First-principles data

Formula; Symmetry; Case; Functional; Remark; Result
ScGeNbO6; P42nm, no. 102; neutral Ge monovacancy (VGe), periodic cell with 36 atoms; DD-RSH-CAM; doubtful; calculated widest gap near the Fermi level 3.071 eV
Ca2Pt3AlSi4; C222, no. 21; Pd dopant on a Pt site (PdPt) (4-fold site), substituted fraction x = 1/9; HSE06; -; density of states within about 0.4 eV of the Fermi level 0.283 states/eV per atom
Y4Ag; I4/mmm, no. 139; -; r²SCAN; -; "lattice constant a 3.573 Å; lattice constant c 23.34 Å"
LiNbO3-type magnesium metatitanate; R3c, no. 161; (11-20)-oriented surface, 7.6 Å thick film; HISS; doubtful: it includes the strain energy of another functional's geometry; surface energy 1.55 J/m2
titanium trialuminide; -; (111) surface slab, with a thickness of about 9 Å; HSE06; -; density of states within about 0.2 eV of the Fermi level 0.258 states/eV per atom
L12 TiPd3; Pm-3m, no. 221; As dopant on a Pd site (AsPd), substituted fraction x = 1/24; r²SCAN; -; density of states within about 0.4 eV of the Fermi level 0.866 states/eV per atom
HfCo2P2; P-3m1, no. 164; -; PBEsol; -; formation energy -0.98 eV/atom
RbTlClBr; P4/mmm, no. 123; -; DSH; -; "calculated widest gap near the Fermi level 5.011 eV; calculated gap between filled and empty levels 5.011 eV"
SrAg2Zn; R3m, no. 160; (11-20)-oriented surface, 9.1 Å thick film; MS-B86bl; -; work function 3.26 eV
Cs3RbBi4H4; P1, no. 1; -; PBEsol; -; formation energy -0.16 eV/atom
Ba3In2Ge2; Immm, no. 71; (100)-oriented surface, 11.2 Å thick film; BEEF-vdW; -; work function 3.31 eV
Cd4S3Se; R3m, no. 160; In dopant on a Cd site (InCd) (site 1 of 8), substituted fraction x = 1/24; HSE06; doubtful: the cell, or its vacuum, may be too small for this result; calculated widest gap near the Fermi level 0.850 eV
La2CuSi; R3m, no. 160; neutral O interstitial defect (O_{i}), 32-site supercell, all Δμ = 0 relative to the elemental phases; HSE06; doubtful: it includes the strain energy of another functional's geometry; formation energy -5.89 eV
BaB2GeO6; R-3; Al substituting for Ge, 1 in 7; r²SCAN; -; substitution energy -1.80 eV
Nb2Ru; -; (001) surface slab, with a thickness of about 10 Å; r²SCAN; -; work function 4.08 eV
SrCuMnGe2; I-4m2, no. 119; (100)-oriented surface, 6.3 Å thick film; HISS; doubtful: it includes the strain energy of another functional's geometry; surface energy 1.23 J/m2
Hf6C3O2; C2/m, no. 12; -; r²SCAN+rVV10; doubtful: it includes the strain energy of another functional's geometry; formation energy -1.70 eV/atom
m-zirconium oxide; -; Ru dopant on a Zr site (RuZr), 12.5% Ru substitution; HSE06; -; "lattice constant a 5.131 Å; lattice constant b 5.140 Å; lattice constant c 5.337 Å; mean distance from the doped site to its 7 nearest neighbours 2.142 Å; change in volume per atom -0.945 %"
Hf2ZrC3; P-3m1, no. 164; neutral C monovacancy (VC) (site 3 of 4), 36-site supercell, all Δμ = 0 relative to the elemental phases; PBEsol; -; formation energy 1.08 eV
Ti2AlC; R3m, no. 160; (11-20)-oriented surface, 7.6 Å thick film; r²SCAN+D3(BJ)-ATM; -; density of states within about 0.2 eV of the Fermi level 0.725 states/eV per atom
ScNiAlN; P4/nmm; -; LDA; -; density of states within about 0.2 eV of the Fermi level 0.447 states/eV per atom
Pt6Ga8Ge; R-3, no. 148; Ni dopant on a Pt site (NiPt), substituted fraction x = 1/12; LDA; doubtful: it includes the strain energy of another functional's geometry; substitution energy 0.53 eV
Ag2TeSeS; Cm; -; SG4; -; "density of states within about 0.4 eV of the Fermi level 0.380 states/eV per atom; energy of mixing from Ag2Te2S and Ag2Se2S in the C2/m structure -1.052 meV/atom"
Ti3Nb3Ge2Si; P-62m, no. 189; (10-10)-oriented surface, 11.8 Å thick film; r²SCAN; -; surface energy 2.31 J/m2